amorphous InGaZnO<sub>4</sub> quenched at 270 K/ps, 24 Ga atoms, defect-free, quenched sample 3 / r2SCAN meta-GGA (remark: such values missed their lab check; a learned potential made the glass) / mean absolute ⁷¹Ga quadrupolar coupling constant C_Q over all sites 16.4 MHz / magnitude of the ⁷¹Ga quadrupole coupling constant C_Q averaged over the 18 atoms with 4 O nearest neighbors 16.5 MHz / magnitude of the ⁷¹Ga quadrupole coupling constant C_Q averaged over the 6 atoms with 5 O nearest neighbors 16.1 MHz